First-principles data

r2SCAN+rVV10 predicts that the reaction O-SiI3* + NH3 → O-SiI2(NH2)* + HI (co-reactant's ligand exchange; following O-H* + SiI4 → O-SiI3* + HI; the grafted Si is bonded to one O of the surface) on α-cristobalite SiO₂(101) with a single-silanol density of 4.9 nm⁻² (A_cell = 1.63 nm²) has a product bond length r(Si–N) for the newly formed bond of 1.71 Å and a product bond length r(H–O) for the newly formed bond of 0.98 Å.

harmonic transition-state theory on RPBE//rev-vdW-DF2 gives the elementary step NbBr₅* → NbBr₄* + Br* on the Si-terminated (10-12) surface of NbSi₂ at a preadsorbed Si coverage of 13.7 nm⁻² (slab cell with a surface area of 1.53 nm²) (remark: the surface itself rearranges; the layer has a lower arrangement that the search missed; the barrier may be too high, as the path starts above the reactants' lowest state; may be too fast, as any rise to the separated fragments isn't counted) a decadic logarithm of the forward rate coefficient in s⁻¹ at 200 °C of 6.9, a decadic logarithm of the forward rate coefficient in s⁻¹ at 300 °C of 8.0 and a decadic logarithm of the forward rate coefficient in s⁻¹ at 400 °C of 8.7.

r2SCAN meta-GGA gives an O atom (bonded to 1 In, 1 Ga and 1 Zn; 2.91 Å from the defect) at an O vacancy with one H 3.1 Å away (charge -1; as H on metal; the missing O was bonded to 1 Ga and 2 Zn; the metals nearest to the vacant site are Zn at 1.6 Å, Ga at 1.6 Å, Zn at 2.2 Å, Zn at 2.6 Å and In at 3.3 Å) in a-InGaZnO (In:Ga:Zn = 2:1:1) (remark: such values missed their lab check; a learned potential made the glass; the structure isn't a minimum in HSE06; it may ionize in a larger cell; metals trap two of the electrons, and in HSE06 such forms are almost never as stable as charge +1) a NQCC C_Q for ¹⁷O of 4.34 MHz and an asymmetry parameter of the nuclear quadrupole interaction of 0.59.

r2SCAN meta-GGA gives an In atom (neighbours O at 2.06, 2.08, 2.15, 2.18 and 2.23 Å; nearest metal Ga at 3.06 Å; 2.29 Å from the defect) at an O vacancy (charge +2; the missing O was bonded to 1 In and 2 Ga; nearest metals Ga at 2.1 Å, In at 2.3 Å, Ga at 3.1 Å, Ga at 3.5 Å and In at 3.6 Å) in amorphous In-Ga-O with In:Ga = 1:5 (remark: not checked against measurements; a learned potential made the glass; without the cell's charged background, about 0.2 eV higher per unit of positive charge; with the core hole its sign may differ) an initial-state In 1s core-level shift (CLS) from the mean In binding energy in the defect-free film of 0.65 eV and an initial-state chemical shift of the In 1s XPS binding energy from the same atom's defect-free value of 0.74 eV.

DFT (PBEsol) gives the band of the rock of CH3 bonded to Si (the highest in wavenumber of 3 such; 3 modes per cell) at the reacting site before the step Cl* + SiMe3* → SiMe3Cl (earlier: SiMe3Cl dissociates at its bond to Cl) on Ir(111) (clean) (1.0 nm² per periodic cell) (remark: not checked against measurements) an IR band intensity per simulation cell (electric field along the surface normal) of 59 km/mol.

ωB97M-V/C-PCM//B3LYP-D4 gives HF attack on a Ge(OH)-OGeOH cluster representing GeO with Ge–O bond rupture in aqueous medium (explicit solvation by 3 further H2O, 1 mol dm⁻³ etchant, by an associative mechanism) (remark: this method missed its lab check; rough, as its top isn't a saddle) a Gibbs energy of activation at 25 °C taken as the largest increase from the reactants or any preceding minimum of 29.3 kJ mol⁻¹ and a base-10 logarithm of the per-bond Eyring rate in s⁻¹ at 25 °C and an etchant concentration of 1 mol L⁻¹ of 7.7.

PBEsol (partly with r2SCAN force constants) + T-matrix and Boltzmann transport gives the point defect P_O in monoclinic HfO₂ (#14) (O_3c site, defect charge +1, P relaxed to an interstitial-like position next to the vacated site, without scattering by free carriers, averaged over x, y and z) (remark: the same calculation in r2SCAN missed its lab check on dopants that give free carriers; the defect's scattering is probably a little low; the host's anharmonic force constants fit less well than usual) a number density of defects degrading the 300 K lattice thermal conductivity by 10% of 2.9e+19 cm⁻³ and a number density of defects degrading the 300 K lattice thermal conductivity by 50% of 4.5e+20 cm⁻³.

r2SCAN on r2SCAN+rVV10 geometries gives a surface Zn atom (bonded to 3 O, and to N of the adsorbate; 1.1 Å below the adsorbate-free surface's top heavy atom) beside the adsorbed product of the step O-H* + In(NMe2)3 → O-In(NMe2)2* + HNMe2 on hydroxylated (0001) slab of wurtzite ZnO (bridging OH: 5.6 nm⁻²) (surface concentration Γ = 0.92 nm⁻²) (remark: the slab has an unscreened polarization field; the product may have lower forms; less sure, as electrons probably drifted into a level that the hole pulls down) an atoms-in-molecules (AIM) charge on Zn with the core vacancy present and its charge counted of 1.79 e.

HSE06 hybrid DFT predicts that the point defect Ni_Ga in zinc-blende GaSb (overall spin moment 2 μB when the defect charge is -1, 1 μB when it is -2) (remark: such energies were too low in their lab check) has a vertical emission energy for radiative capture of an electron by the defect in charge state -1 of 0.05 eV, a vertical electron photoionization energy of the defect in charge state -2 of 0.28 eV, a vertical optical emission energy, defect to valence band, charge -2 before capture of 0.49 eV and a vertical excitation energy from the VBM to the defect level, initial charge state -1 of 0.71 eV.

r2SCAN meta-GGA gives an O atom (bonded to 1 Ga and 3 Zn; 3.25 Å from the defect) at an O vacancy holding one H (charge +1; as H on metal; the missing O was bonded to 3 In; nearest metals In at 2.1 Å, In at 2.2 Å, In at 2.6 Å, Ga at 2.7 Å and Ga at 3.2 Å) in amorphous In-Ga-Zn oxide (In:Ga:Zn = 2:1:3) (remark: not checked against measurements; a learned potential made the glass; without the cell's charged background, about 0.2 eV higher per unit of positive charge; with the core hole its sign may differ) an initial-state O 1s core-level shift (CLS) from the mean O binding energy in the defect-free film of 0.08 eV and an initial-state chemical shift of the O 1s XPS binding energy from the same atom's defect-free value of 0.12 eV.

transition-state theory with Eckart tunneling on PW6B95-D3(BJ)//ωB97X-D3(BJ) predicts that the gas-phase silylation NbI5 + SiH2Cl2 → Nb(SiHCl2)I4 + HI (remark: not checked against measurements) has a log10 k_HPL at 100 °C (k in cm³/molecule/s) of -26.3, a log10 k_HPL at 200 °C (k in cm³/molecule/s) of -24.1, a log10 k_HPL at 300 °C (k in cm³/molecule/s) of -22.6 and a log10 k_HPL at 400 °C (k in cm³/molecule/s) of -21.5.

PBEsol on r2SCAN geometries gives dissolved Ge in WSi2 (I4/mmm) (rich limits set by the pure elements or spontaneous vacancies, ignoring other compounds) (remark: not checked against measurements; may not be converged with the cell's size; this route is in doubt) an activation energy for interstitial diffusion at equilibrium under W-rich conditions, referenced to the most stable site of 8.94 eV and an activation energy for interstitial diffusion at equilibrium under Si-rich conditions, referenced to the most stable site of 8.27 eV.

HSE06 hybrid DFT gives interstitial oxygen near the interface between amorphous SiO₂ and the underlying amorphous InGaZnO₄ (distance to interface 1 = 1.8 Å, in a-SiO₂, CN(Si) = 2 at q = +2, CN(Si) = 2 at q = -2) (remark: one site in one model; shallow levels aren't counted; includes a wider rearrangement of the stack; the defect moves or rebonds away from this site; its depth differs with its charge) a thermodynamically stable charge state with EF at the valence band maximum of amorphous InGaZnO₄ of 2 e and a q(EF = E_CBM), a-InGaZnO₄ of -2 e.

r2SCAN+rVV10 predicts that magnesium cluster (n = 3) on a bare TiN(100) substrate (lowest-energy isomer identified, without surface reaction) (remark: this method missed its lab check) has a cluster binding energy per atom vs. separated adatoms on the surface (positive = bound) of 0.46 eV, a dissociation energy for loss of one atom as an isolated adatom of 0.78 eV, an excess energy per atom relative to the bulk metal of 0.53 eV and a per-atom atomisation energy of the adsorbed cluster into gas-phase atoms, leaving the clean slab of 1.29 eV.

transition-state theory on PBEsol with r2SCAN+rVV10's prefactor gives a single Co adatom on Au(100) (remark: the same calculation in r2SCAN+rVV10 missed its lab check on barriers) a surface-diffusion hop rate per path, lowest-barrier direction, 25 °C of 3.2e-07 s⁻¹, a surface-diffusion hop rate per path, lowest-barrier direction, 100 °C of 0.0022 s⁻¹, a surface-diffusion hop rate per path, lowest-barrier direction, 250 °C of 55 s⁻¹ and a surface-diffusion hop rate per path, lowest-barrier direction, 400 °C of 15000 s⁻¹.

PBE0-D3(BJ)/SMD//B3LYP-D4 predicts that Si(SiH₃)₂(OH)-H + H2O (aqueous Si–H cleavage, NH₃-assisted, Si cluster model) (microsolvated by 3 extra waters, 1 mol/L etchant, associative route, not the most favorable path found) (remark: this method missed its lab check) has a Gibbs energy of activation at 25 °C taken as the largest increase from the reactants or any preceding minimum of 64.3 kJ mol⁻¹.

RPBE//rev-vdW-DF2 predicts that N₂H₄* → 2 NH₂* on C₆H₆-precovered Mo(321) (1.2 C₆H₆/nm²) (slab cell with a surface area of 1.67 nm²) (remark: no saddle was found on the path) has an E_max(proposed path) − E(adsorbed reactant) of 0.09 eV and a ΔE from the separately adsorbed products to the top of the proposed path of 3.64 eV.

r2SCAN+rVV10 gives a rearranged form of bare monoclinic ZrO2(001), after replacing 0.9 O per nm² by S (1.07 nm² slab cell) an initial mean Bader charge of surface Zr later bonded to 1 added S of 2.62 e, a final-state mean Bader charge of surface zirconium bonded to 1 added S of 2.57 e, a mean Zr–O back-bond length before modification, for back bonds that stay intact, surface Zr bonded to 1 of the added S of 2.104 Å and an avg. Zr-O back bond length, modified surface, intact bonds, surface Zr with 1 added S of 2.097 Å.

r2SCAN on HSE06 geometries gives the point defect Mo_Al in 2H-AlN (charge -1, spin 2, about C1 symmetry, nucleus: Al with 4 N at 1.86 to 1.91 Å, 3.17 Å from the atom with the most spin) (remark: the sign means little, as η is near 1) a ²⁷Al quadrupolar coupling constant of -3.40 MHz.

LAK on r2SCAN geometries gives an In atom (bonded to 5 O; 3.34 Å from the defect) at an O vacancy (charge +2; the missing O was bonded to 1 In and 3 Zn; nearest metals Zn at 1.7 Å, Zn at 1.9 Å, Zn at 2.5 Å, In at 2.7 Å and Zn at 3.3 Å) in amorphous In-Zn-O with In:Zn = 1:5 (remark: such values missed their lab check, which had only other elements; a learned potential made the glass; includes a lasting rearrangement of the glass) a ¹¹⁵In C_Q of 134 MHz.

one-shot HSE06 on r2SCAN+rVV10 orbitals and geometries predicts that a free-standing HfO₂ slab (parent phase: polar orthorhombic Pca21, orientation: (100), cation layers: 6) (polar c axis, 1×2 surface cell (51 Å²), unpassivated, 1 Be_Hf + 1 V_O per cell, Be in the surface cation layer) (remark: the same calculation in r2SCAN+rVV10 missed its lab check; the doped film is only metastable; the doped film is only metastable with the dopants in the middle; includes a rearrangement of a face with the dopants in the middle) has an E(Be at site) − E(Be at mid-film), negative if favorable of -1.758 eV per Be.

rev-vdW-DF2 gives TaF₄ on Si-terminated TaSi₂(10-12) with 15.7 preadsorbed Si atoms per nm² (slab cell with a surface area of 1.53 nm²) (remark: this method missed its lab check on clean surfaces; the surface itself rearranges; the layer rearranges into a lower form than its reference; the layer is metastable) an adsorption energy E_ads (negative = bound) of -1.87 eV.

r2SCAN on HSE06 geometries gives the point defect Irᵢ in 4H-SiC (4H polytype, charge +2, spin 1/2, about Cs symmetry, nucleus: Si with 4 C at 1.87 to 1.88 Å, 3.76 Å from the atom with the most spin) (remark: this charge is never the stable one; sensitive to the k-mesh; the isotropic part lacks core polarization) a ²⁹Si Fermi contact term of -24.6 MHz and an A_dip(²⁹Si) (A∥ = A_iso + 2A_dip) of -2.51 MHz.

ωB97M-V//r2SCAN+rVV10 gives the reaction Hf* + 4 F* + 2 CO(g) → Hf vacancy + HfF4(CO)2(g) at a top Hf atom (originally bonded to 6 F) on non-crystalline HfOF₂ (1.39 nm² slab cell) (remark: not checked against measurements; one site of one small amorphous model) an overall reaction energy per atom removed of 2.50 eV.

rev-vdW-DF2 gives cyclic surface species [C(CHCH₃)CHCHCHCH] on the Al termination of Ni₂Al₃(10-11) a minimum adsorbate–surface C–Al distance of 2.11 Å and a longest intra-adsorbate C-C bond length of 1.52 Å.

HSE06 on r2SCAN geometries predicts that an O atom (bonded to 3 Ga; 3.03 Å from the defect) at an O vacancy (charge +2; the missing O was bonded to 3 Ga; nearest metals Ga at 2.0 Å, Ga at 2.1 Å, Ga at 2.7 Å, Ga at 2.9 Å and Ga at 3.3 Å) in amorphous Ga-Zn-O with Ga:Zn = 5:1 (remark: such values missed their lab check; a learned potential made the glass; includes a lasting rearrangement of the glass) has a NQCC C_Q for ¹⁷O of 5.37 MHz.

r2SCAN meta-GGA gives the point defect Heᵢ in IrSi (#62) (energetically preferred site, He with 4 Si and 5 Ir neighbors) a He vibrational energy ħω (lowest of three modes, frozen host lattice) of 80 meV, a ħω_2 of He in the frozen host (ω1 ≤ ω2 ≤ ω3) of 95 meV and a highest vibrational mode energy ħω of He (host atoms fixed) of 104 meV.

PBEsol on HSE06 geometries predicts that a Ta_Sn-Al_Sn pair in tetragonal rutile SnO₂ (charge +1, spin 1/2, about Cs symmetry, nucleus: Sn with 6 O at 2.07 to 2.08 Å, 4.6 Å from the atom with the most spin) (remark: the isotropic part lacks core polarization) has an isotropic ¹¹⁹Sn hyperfine coupling constant A_iso of 34.6 MHz and an anisotropic part (A∥ − a)/2 of the ¹¹⁹Sn hyperfine interaction of 0.53 MHz.

optB88-vdW//rev-vdW-DF2 gives the reaction AlH2(iPr-amd)* → AlH2* + iPr-amd* on Al/Cu-terminated θ-CuAl2(101) (iPr-amd: N,N'-diisopropylacetamidinate) (remark: the same calculation in rev-vdW-DF2 missed its lab check) an Ea from the adsorbed reactant of 0.98 eV and a TS energy vs. gas-phase reactant of -0.40 eV.

optB88-vdW//rev-vdW-DF2 gives dissociation of adsorbed Al(CH₂CHCH₂)Cl into Al(CH₂CHCH₂)* and Cl* on Al-terminated NiAl(100) (remark: this method puts whole depositions too far uphill) an energy change of the surface reaction, each species adsorbed on its own of -0.19 eV.

r2SCAN+rVV10 predicts that HfO₂ (polar orthorhombic, No. 29) doped with Sr and Nb on 6.25% and 12.5% of the cation sites respectively (mechanically free, single Hf₂₆Nb₄Sr₂O₆₄ SQS, monodomain, long axis as 1, polarization as 3, sign of P taken from the fluorite reference) has a piezoelectric tensor component e33 at fixed internal coordinates of 0.60 C m⁻², a relaxed-ion minus clamped-ion piezoelectric constant e33 of -1.80 C m⁻² and an elastic stiffness coefficient C33, clamped-ion contribution of 446 GPa.

r2SCAN+rVV10 gives the reaction Si-C + HBr → Si-Br + H-C of one molecule with one Si-C bond in Si₄₀C₄₄H₆₀ model of a-SiC:H at 42 at% H (one representative 1.88 Å Si–C bond, attacked Si bonded to 4 C, leaving C bonded to 2 H and 2 Si at 107°, 108° and 111° to the bond, molecule beside it, before reaction) (remark: the glass is a bond-switching model) a net Bader charge of the silicon atom under attack of 2.72 e, a net Bader charge on the departing C of -1.45 e, a Bader charge on the Br atom of the molecule of -0.25 e and a transferred-H Bader charge of 0.20 e.